Computed values

HSE03 gives the (100) surface of Zn5S2Se2Te (space group Imm2) (6.0 Å film) an electron affinity of 3.50 eV.